First-principles data

Cs<sub>2</sub>RbWF<sub>6</sub> (cesium rubidium tungsten fluoride) in #225 was studied in PET-MAD-S 1.6 (machine-learned potential), where its formation energy equals -2.6 eV per atom. Within PET-MAD-S 1.6+D3(BJ) (machine-learned potential), ZnAl<sub>2</sub>Se<sub>4</sub> (zinc aluminum selenide) in #121 (ε<sub>biax</sub> = +2% in the (110) plane, all other strains zero) (remark: without LO-TO splitting) is found to have a highest zone-center phonon of 406 cm⁻¹. In<sub>3</sub>AlSbAs<sub>3</sub> in #160 was studied in GGA-PBEsol, where its elastic constant C44 equals 23.66 GPa, its Poisson's ratio (Hill average) equals 0.289, its Vickers hardness (empirical estimate) equals 4.073 GPa, its longitudinal speed of sound in a polycrystal equals 4.162 km/s, its transverse speed of sound in a polycrystal equals 2.267 km/s and its elastic Debye temperature equals 246.8 K. Within MACE-MPA-0 (machine-learned potential), Ga4Al3PAs6 in R3m (on the lattice of In4Al3PAs6) (remark: without LO-TO splitting) is found to have a highest zone-center phonon of 309 cm⁻¹.